First-principles data

Formula, Space group, Case, Theory, Remark, Result
corundum (aluminum oxide), -, "Zn on the Al site complexed with Y on the Al site, charge +1, spin 1, about C1 symmetry, nucleus: Al with 6 O at 1.83 to 2.01 Å, 1.89 Å from the atom with the most spin", HSE06, -, ²⁷Al nuclear quadrupole coupling constant (NQCC) -2.81 MHz; asymmetry parameter η 0.27; Voronoi spin population of the atom -0.008 electrons; atomic s spin population ρ_s (PAW sphere) -0.003 electrons; N_p↑ − N_p↓ in the atom's PAW sphere -0.005 electrons; N_d↑ − N_d↓ in the atom's PAW sphere -0.001 electrons
"Ge(100)(2×1) with every dimer capped by OH on one atom and H on the other, the OH groups all on the same side of the row", -, "recoil ejection of GeH from the surface, kick along the outward normal to the group GeH as a whole, which has 3 Ge-Ge bonds to the surface and whose Ge lies 2.12 Å below the highest atom, 1.28 nm² cell at 0 K, one trajectory after a recoil of 8.223 eV", r2SCAN molecular dynamics, -, sum of the sphere-projected local magnetic moments on the GeH at 11.8 fs 0.00 μB; sum of the sphere-projected local magnetic moments on the GeH at 23.8 fs 0.00 μB; sum of the sphere-projected local magnetic moments on the GeH at 38.8 fs 0.31 μB; sum of the sphere-projected local magnetic moments on the GeH at 55.3 fs 0.35 μB; sum of the sphere-projected local magnetic moments on the GeH at 75.67 fs 0.09 μB; sum of the sphere-projected local magnetic moments on the GeH at 98.26 fs 0.21 μB
molybdenum, Im-3m, "random distribution of Ti on the Mo sublattice, 6.0 per 100 lattice sites, atoms at rest, averaged over directions", PBEsol + Kubo-Greenwood, -, electrical resistivity in the T → 0 limit 4.8 micro-ohm cm; ratio of residual resistivity ρ_0 to defect content 0.80 μΩ cm per % of sites
amorphous SiO2 on an amorphous InGaZnO4 substrate (structural model 2), -, Si atom (bonded to 4 O at 1.57 to 1.78 Å; 1.9 Å from the defect's centre; 5.1 Å into the amorphous SiO2 from the interface) at an O vacancy (charge +2; 5.7 Å into the amorphous SiO2 from the interface) in a stack, HSE06, one small model of the interface; atoms move off their sites, IAO partial charge on Si in the ground state 1.85 e
"Si-C scission in Si(OH)3-CF3 by H3O⁺-mediated hydrolysis in water, modelling a low-k film before or after plasma exposure", -, "3 further explicit waters, etchant at 1 mol/L, an alternative to the lowest path found, associative path", PBE0-D3(BJ)/SMD//B3LYP-D4, "this method missed its lab check; probably too high, as the hydronium must stay beside the bond", "ΔG‡(25 °C, largest rise from reactants or any earlier minimum) 161.3 kJ/mol"
gallium(III) phosphide, -, "Te on the P site complexed with Si on the Ga site, charge +1, spin 1/2, about C3v symmetry, nucleus: Si with 3 P at 2.24 Å and 1 Te at 2.87 Å, part of the defect and with the most spin", r2SCAN on HSE06 geometries, this charge is never the stable one; the isotropic part lacks core polarization, ²⁹Si a_iso -270 MHz; b(²⁹Si) (A∥ = a + 2b) -46.7 MHz
GaAl3P4, P-43m, "interstitial Ta, an ordered alloy", HSE06, "a lower state may be missing; spin-orbit coupling matters here, and is left out; less sure for a partly filled d or f shell; a charge may not be stable; this method missed its lab check", (−/0) thermodynamic transition level above the valence band edge 2.31 eV; (−/0) thermodynamic transition level below the conduction band edge 0.00 eV
amorphous-Al2O3/β-Ga2O3(-201) stack, -, O atom (bonded to 2 Al at 1.80 to 1.83 Å and 1 Ga at 1.95 Å; 2.6 Å from the defect's centre; 1.2 Å into the amorphous Al2O3 from the interface) at an O vacancy (charge 0; 0.8 Å into the β-Ga2O3 from the interface) in a stack, HSE06 ΔSCF, atoms' shifts narrowly missed their lab check; one small model of the interface; the glass has partly ordered; includes this model's interface dipole, ΔE_B(O 1s) relative to the mean line in defect-free β-Ga2O3 1.03 eV
hydroxylated monoclinic HfO2 (-111) with terminal and bridging OH densities of 2.3 and 2.3 nm⁻² respectively, -, "reaction O-H* + NbCl5 → O-NbCl4* + HCl (first ligand exchange), 1.31 nm² cell", r2SCAN+rVV10, includes a rearrangement of the surface; other bonds change too, zero-point energy correction to the adsorption energy before reaction 0.03 eV
H at an interstitial site in a-SnO2, -, "charge -1, with H bonded to Sn at 1.72 Å, and 2.81 Å from the nearest O", r²SCAN, a learned potential made the glass; this method's wavenumbers just missed their lab check, largest harmonic wavenumber of the hydrogen vibrations 1873 cm⁻¹; Bader charge on H -0.33 e
"acac loss from adsorbed SiI3OC(CH3)(CHC(CH3)(O)), giving acac* + SiI3*, on Co/Si-terminated CoSi2(110)", -, acac: acetylacetonate, RPBE//rev-vdW-DF2, "a lower, chelated state may have been missed; a lower path, on which other bonds change too, may exist; the reactant is unbound in this method, so this means little", forward activation barrier from the adsorbed reactant 0.62 eV
cleavage of the Si–O bond by H3PO4 in water for the SiF3-OSi(OH)3 cluster model of SiO2, -, "1 further explicit water, etchant at 1 mol/L, associative path", PBE0-D3(BJ)/SMD//B3LYP-D4, this method missed its lab check, "Gibbs free energy of the reactant complex relative to the separated reactants at 25 °C 9.3 kJ/mol; relative Gibbs energy of intermediate 1 (adduct, 25 °C, separated reactants = 0) 0.5 kJ/mol; free energy of the second transition state (formation of the Si–O bond) relative to the isolated reactants at 25 °C 37.5 kJ/mol; free energy of intermediate 2 (an adduct) with respect to the isolated reactants at 25 °C 28.7 kJ/mol; Gibbs energy ΔG at 25 °C of the third intermediate (an adduct) referenced to infinitely separated reactants 43.0 kJ/mol; relative Gibbs energy of TS4 (Si-O bond breaking, 25 °C, separated reactants set to zero) 45.8 kJ/mol"